First-principles data

ωB97M-V//ωB97X-D3(BJ) gives the gas-phase ion-pair formation e⁻ + Sc(iPr)Cl2 → Sc(iPr)Cl⁺ + Cl⁻ + e⁻ (remark: not checked against measurements) a thermodynamic threshold energy at 0 K of 7.57 eV. B2GP-PLYP-D3(BJ)//ωB97X-D3(BJ) predicts that the gas-phase ion-pair formation e⁻ + TeH(hmds) → Te(hmds)⁺ + H⁻ + e⁻ (hmds: bis(trimethylsilyl)amido) (remark: not checked against measurements) has a thermodynamic threshold energy at 0 K of 9.11 eV. B2GP-PLYP-D3(BJ)//ωB97X-D3(BJ) gives the gas-phase dissociative ionization e⁻ + NMe2Pr → nPr + NMe2⁺ (rearranged) + 2 e⁻ (parent molecule: N,N-dimethylpropylamine) (remark: this method's mean absolute error is over its lab check's limit) a thermodynamic threshold energy at 0 K of 8.93 eV. CCSD(T)//ωB97X-D3(BJ) gives the gas-phase dissociative ionization e⁻ + AlMe2(Me-amd) → AlMe(Me-amd) + CH3⁺ + 2 e⁻ (Me-amd: N,N'-dimethylacetamidinato) (remark: not checked against measurements) a thermodynamic threshold energy at 0 K of 13.45 eV. ωB97M-V//ωB97X-D3(BJ) predicts that the gas-phase dissociative electron attachment e⁻ + V(NtBu)H3 → VH3⁻ + NtBu (remark: not checked against measurements; unsure, as CCSD(T) disagrees; the double hybrid and the other functionals disagree) has a thermodynamic threshold energy at 0 K of 2.32 eV.